Computed values

When Fe5Rh4Ir (No. 83) is calculated with SCAN (remark: doubtful: it includes the strain energy of another functional's geometry), the energy of formation is -0.22 eV per atom.
We ran PBE+D3(BJ) on ZrS2 (I41/amd) and found that its energy of formation is -1.55 eV per atom. As measured, ZrS2 (trigonal, P-3m1) has a formation enthalpy of -569 kJ/mol.
We ran r²SCAN+D3(BJ) on Cu2NBr (No. 5) (remark: doubtful: it includes the strain energy of another functional's geometry) and found that its energy of formation is 0.35 eV per atom.
When SnC2O6 (C222) is calculated with SCAN (remark: doubtful: it includes the strain energy of another functional's geometry), the energy of formation is -0.93 eV per atom.
When Ca2ZrTiO6 (No. 38) is calculated with WC (remark: doubtful: it relaxed to a cell whose proportions differ from the given one's by over 8%), the energy of formation is -3.34 eV per atom.
We ran DFT (PBE) on MnGeO4 (Cmmm) and found that its energy of formation is -1.65 eV per atom.
When IrRh2Al (No. 123) is calculated with PET-OMat-S (machine-learned potential), the energy of formation is -0.42 eV per atom.
When SnSrZr2O6 (No. 38) is calculated with vdW-DF2 (remark: doubtful: it includes the strain energy of another functional's geometry), the energy of formation is -3.21 eV per atom.
We ran DFT (PBE) on ZrTiGe2 (Cmmm) and found that its energy of formation is -0.52 eV per atom.
We ran DFT (PBEsol) on Mg2CdZnSe4 (No. 6) (remark: doubtful: it includes the strain energy of another functional's geometry) and found that its energy of formation is -0.90 eV per atom.
We ran r²SCAN+rVV10 on ScGaN2 (R-3m) (remark: doubtful: it includes the strain energy of another functional's geometry) and found that its energy of formation is -1.26 eV per atom.
We ran DFT-LDA on AlBSb2 (No. 12) (remark: doubtful: it includes the strain energy of another functional's geometry) and found that its energy of formation is 0.28 eV per atom.